cubic BN, carbon replacing nitrogen next to beryllium replacing boron (CN–BeB), charge state -1, C_3v symmetry by PBEsol at r2SCAN's lattice => average distance between the defect C atom and 3 neighboring B atoms 1.543 angstrom, average distance between the defect Be atom and 3 neighboring N atoms 1.628 angstrom